First-principles data

DFT-PBEsol gives polar orthorhombic (Pca21) ZrO2 with Gd on 12.5% of the cation sites and Ta on 12.5% of the cation sites (fully relaxed, one Zr24Gd4Ta4O64 special quasirandom structure (SQS), single-domain, x_1 along the long axis and x_3 along P, with P referenced to fluorite) (remark: not checked against measurements) a C11 of 323 GPa, a C22 of 357 GPa, a C33 of 335 GPa, a C23 of 120 GPa, a C13 of 100 GPa and a C12 of 132 GPa. r2SCAN+rVV10 gives Al-substituted polar orthorhombic ZrO2 with Al on 6.25% of cation sites and 1.56% of the O sites vacant to compensate it ((001)-oriented film, ε = +1% (biaxial), one Zr30Al2O63 special quasirandom structure, monodomain, x1 along the long cell axis, x3 along P referenced to fluorite) (remark: not checked against measurements) a C11 of 277 GPa, a C22 of 369 GPa, a C33 of 376 GPa, a C23 of 126 GPa, a C13 of 91 GPa and a C12 of 101 GPa. r2SCAN+rVV10 predicts that wurtzite-structure Al0.67Sc0.33N with 8.33% of its cation sites occupied by La (fully relaxed, single Al28Sc16La4N48 SQS, single domain) (remark: not checked against measurements) has a C11 of 254 GPa, a C12 of 139 GPa, a C13 of 121 GPa, a C33 of 213 GPa and a C44 of 81 GPa. DFT-HSE06 gives wurtzite GaN with Sc on 33.3% of the cation sites (stress-free, one quasi-random Ga32Sc16N48 cell, single domain) (remark: not checked against measurements) a C11 of 292 GPa, a C12 of 139 GPa, a C13 of 122 GPa, a C33 of 239 GPa and a C44 of 81 GPa. DFT-PBEsol predicts that wurtzite ZnO with Mg on 66.7% of the cation sites ((0001) film at -2% biaxial strain, one quasi-random Mg32Zn16O48 cell, single domain) (remark: not checked against measurements) has a C11 of 202 GPa, a C12 of 116 GPa, a C13 of 99 GPa, a C33 of 204 GPa and a C44 of 40 GPa. DFT-HSE06 predicts that wurtzite-structure Al0.83Sc0.17N with 16.7% of its cation sites occupied by Lu (fully relaxed, single Al32Sc8Lu8N48 SQS, single domain) (remark: not checked against measurements) has a C11 of 293 GPa, a C12 of 144 GPa, a C13 of 129 GPa, a C33 of 221 GPa and a C44 of 97 GPa. DFT (LDA) gives polar orthorhombic (Pca21) ZrO2 with Ti on 6.25% of the cation sites ((001) film at +1% biaxial strain, one quasi-random Zr30Ti2O64 cell, single domain, axis 1 the long one and 3 along the polarization as counted from fluorite) (remark: not checked against measurements) a C11 of 304 GPa, a C22 of 365 GPa, a C33 of 344 GPa, a C23 of 108 GPa, a C13 of 83 GPa and a C12 of 104 GPa. DFT-PBEsol gives wurtzite-structure AlN with 4.17% of its cation sites occupied by B ((0001) thin film under -2% biaxial strain, one quasirandom Al46B2N48 supercell, monodomain state) (remark: not checked against measurements) a C11 of 424 GPa, a C12 of 168 GPa, a C13 of 112 GPa, a C33 of 419 GPa and a C44 of 105 GPa. DFT-r2SCAN gives wurtzite ZnO with Sr on 25% of the cation sites (stress-free, one quasi-random Zn36Sr12O48 cell, single domain) (remark: not checked against measurements) a C11 of 137 GPa, a C12 of 87 GPa, a C13 of 85 GPa, a C33 of 144 GPa and a C44 of 26 GPa. DFT (LDA) predicts that wurtzite-structure AlN containing 8.33 at.% magnesium and 8.33 at.% germanium relative to total cations (fully relaxed, single Al40Mg4Ge4N48 SQS, single domain) (remark: not checked against measurements) has a C11 of 373 GPa, a C12 of 137 GPa, a C13 of 109 GPa, a C33 of 348 GPa and a C44 of 108 GPa. DFT-r2SCAN predicts that wurtzite-structure AlN containing 16.7 at.% magnesium and 16.7 at.% zirconium relative to total cations ((0001) thin film under +1% biaxial strain, one quasirandom Al32Mg8Zr8N48 supercell, monodomain state) (remark: not checked against measurements) has a C11 of 295 GPa, a C12 of 129 GPa, a C13 of 117 GPa, a C33 of 210 GPa and a C44 of 104 GPa. DFT-HSE06 predicts that wurtzite-structure AlN containing 16.7 at.% zinc and 16.7 at.% germanium relative to total cations (fully relaxed, single Al32Zn8Ge8N48 SQS, single domain) (remark: not checked against measurements) has a C11 of 371 GPa, a C12 of 132 GPa, a C13 of 102 GPa, a C33 of 376 GPa and a C44 of 106 GPa.